KNaBeGeCl6 [R3, No. 146] by r2SCAN => C44 6.38 GPa, frequency of the highest optical mode at Γ in the computed cell 715.9 1/cm, excess enthalpy over a mechanical mixture of R3 K2BeGeCl6 and R3 Na2BeGeCl6 5.235 meV/atom, Voigt-Reuss-Hill Poisson ratio ν_VRH 0.355, isotropic aggregate V_P 3.172 km/s, aggregate shear-wave velocity V_S 1.503 km/s
Cr2WMoN4 [P3m1] by PET-OMAD-S (machine-learned potential) => C44 211.5 GPa, Voigt-Reuss-Hill Poisson ratio ν_VRH 0.248